Task: estimate the PBEsol on HSE06 geometries result for Ge at a substitutional site complexed with Cr at an interstitial site (Ge$_{Si}$–Cr$_{i}$) in diamond cubic elemental silicon (space group Fd$\bar{3}$m) (charge +1, spin 5/2, about C2v symmetry, nucleus: Si with 4 Si at 2.33 to 2.42 Å and 1 Cr at 2.47 Å, 2.47 Å from the atom with the most spin, mean of 2 alike) (remark: the isotropic part lacks core polarization).
Answer: ²⁹Si a$_{iso}$ 4.25 MHz and ²⁹Si anisotropic HFCC A$_{aniso}$ (A∥ = A$_{iso}$ + 2A_aniso) 1.12 MHz